{"formula": "Zr₃TiC₂Sn₂", "sg": "P3m1", "case": "Va_Zr× (site 2 of 3), 32-atom cell, from the pure elements", "xc": "vdW-DF3-opt1", "remark": "doubtful: it includes the strain energy of another functional's geometry", "formation energy [eV]": 4.30}
{"formula": "Pb₃SSe₂", "sg": "P2₁/m", "case": "Va_Pb× (next to 3 S and 3 Se), 24-atom cell, from the pure elements", "xc": "hybrid DFT (HSE06)", "remark": "doubtful: it includes the strain energy of another functional's geometry", "formation energy [eV]": 2.77}
{"formula": "Sc4In2AlN7", "sg": "Cm", "case": "neutral In vacancy (site 2 of 2), 42-atom cell, from the pure elements", "xc": "DFT (LDA)", "remark": "doubtful: it includes the strain energy of another functional's geometry", "formation energy [eV]": 5.19}
{"formula": "orthorhombic strontium digermanide", "case": "Va_Sr× (11-fold site), 24-atom cell, Ge-rich", "xc": "TM", "remark": "doubtful: it includes the strain energy of another functional's geometry", "formation energy [eV]": 2.54}
{"formula": "NbTi₅C₆", "sg": "P2/m", "case": "Va_C× (site 2 of 4), 24-atom cell, from the pure elements", "xc": "MACE-MPA-0 (machine-learned potential)", "formation energy [eV]": 0.70}
{"formula": "MgRhCoSi", "sg": "F4̄3m", "case": "Co_Mg×, 32-atom cell, from the pure elements", "xc": "PET-OMat-S (machine-learned potential)", "formation energy [eV]": 0.90}
{"formula": "TaW3S5Se3", "sg": "Cm", "case": "neutral Se-on-W antisite (site 2 of 3), 24-atom cell, from the pure elements", "xc": "rVV10", "formation energy [eV]": 4.23}
{"formula": "Ti₄NbNi₃Ge₄", "sg": "Pm", "case": "Va_Ni× (3-fold site), 24-atom cell, from the pure elements", "xc": "r2SCAN+rVV10", "formation energy [eV]": 1.86}
{"formula": "Ca₂SnGeSe₄", "sg": "P2/m", "case": "Va_Ge×, 32-atom cell, from the pure elements", "xc": "DFT (r2SCAN)", "formation energy [eV]": 0.80}
{"formula": "antimony trisulfide (Sb₂S₃)", "case": "Va_S× (3-fold site) in a sheet, 30-atom cell, Sb-rich", "xc": "PET-OMat-S (machine-learned potential)", "formation energy [eV]": 0.96}
{"formula": "Zr₃B₄", "sg": "Immm", "case": "Hᵢ×, 35-atom cell, B-rich", "xc": "hybrid DFT (HSE06)", "remark": "doubtful: it includes the strain energy of another functional's geometry", "formation energy [eV]": -0.89}
{"formula": "Sn₂Pt₂SSe₇", "sg": "P1", "case": "S_Sn×, 36-atom cell, from the pure elements", "xc": "rVV10", "formation energy [eV]": 2.02}
{"formula": "Pb5Se3Te2", "sg": "Immm", "case": "neutral Pb-on-Se antisite (site 1 of 2), 30-atom cell, from the pure elements", "xc": "MACE-MPA-0 (machine-learned potential)", "formation energy [eV]": 2.13}
{"formula": "Y₃PdIn₅", "sg": "P31m", "case": "Va_In× (12-fold site), 27-atom cell, from the pure elements", "xc": "DFT (PBEsol)", "formation energy [eV]": 1.84}
{"formula": "Ta₂Pt₉In", "sg": "P4/mmm", "case": "Ta_Pt× (site 4 of 4), 24-atom cell, from the pure elements", "xc": "DFT (PBEsol)", "formation energy [eV]": 0.51}
{"formula": "Sr2HgPBi", "sg": "P21/m", "case": "neutral P-on-Hg antisite, 30-atom cell, from the pure elements", "xc": "MACE-MPA-0 (machine-learned potential)", "formation energy [eV]": 0.65}
{"formula": "MgCd₃SeTe₃", "sg": "R3m", "case": "Se_Te× (site 1 of 3), 32-atom cell, from the pure elements", "xc": "hybrid DFT (HSE06)", "remark": "doubtful: it includes the strain energy of another functional's geometry", "formation energy [eV]": -0.41}
{"formula": "Sc₄Ag₂ZnAl", "sg": "R3̄m", "case": "Ag_Zn×, 32-atom cell, from the pure elements", "xc": "DFT (LDA)", "remark": "doubtful: it includes the strain energy of another functional's geometry", "formation energy [eV]": -0.06}
{"formula": "PtCu3", "sg": "Pm-3m", "case": "neutral O interstitial, 32-atom cell, Cu-rich", "xc": "MACE-MPA-0 (machine-learned potential)", "formation energy [eV]": 0.17}
{"formula": "ZrMnGa₅", "sg": "P4/mmm", "case": "Va_Ga× (12-fold site), 28-atom cell, from the pure elements", "xc": "DFT (r2SCAN)", "formation energy [eV]": 0.53}
{"formula": "Zr₂Sn₂S₃Se₅", "sg": "P3m1", "case": "Sn_Se× (site 5 of 5), 36-atom cell, from the pure elements", "xc": "SevenNet-l3i5 (machine-learned potential)", "remark": "doubtful: it includes the strain energy of another functional's geometry", "formation energy [eV]": 2.48}
{"formula": "Pt₂Pd₇", "sg": "P6̄2m", "case": "Pd_Pt×, 27-atom cell, Pd-rich", "xc": "PET-MAD-S 1.6 (machine-learned potential)", "formation energy [eV]": 0.25}
{"formula": "TaIrCoAl", "sg": "P4mm", "case": "Va_Al×, 32-atom cell, from the pure elements", "xc": "AM05", "remark": "doubtful: it includes the strain energy of another functional's geometry", "formation energy [eV]": 3.87}
{"formula": "ordered Ga₀.₂₅Al₀.₇₅As", "sg": "R3m", "case": "Va_Al× (site 3 of 6), 48-atom cell, from the pure elements", "xc": "DFT (r2SCAN)", "formation energy [eV]": 4.64}